Compound; Space group; System; Theory; Remark; Emission width at 0 K (electron capture at charge +1) [eV]; Emission width at 0 K (hole capture at charge 0) [eV]
diamond cubic Si; Fd-3m; Ga on Si's site next to Pt on Si's site, net spin 0 μB at charge +1 and 1 μB at charge 0; HISS; such values missed their lab check; 0.11; 0.11